DFT results

We ran r2SCAN meta-GGA on a Ga atom (bonded to 4 O at 1.83 to 1.88 Å) in low-density amorphous InGaZnO4 (5.53 g/cm³) (defect-free, melt-quenched sample 7) (remark: such values missed their lab check; a learned potential made the glass) and found that its ⁷¹Ga quadrupole coupling C_Q (eQV_zz/h) is 17.8 MHz and its EFG asymmetry parameter η is 0.69.

When vacancy-assisted Mo migration in Zr (zirconium) (P63/mmc) (substituting for Zr, as a complex with a vacant Zr site) is calculated with optB86b-vdW on r2SCAN geometries (remark: not checked against measurements; a lower path may be missing), the migration barrier within the (001) plane is 0.61 eV, the upper bound on the 3D migration barrier is 0.74 eV and the maximum saddle-point energy of the dopant-moving jumps, with the lowest dopant–vacancy pair as zero is 0.61 eV.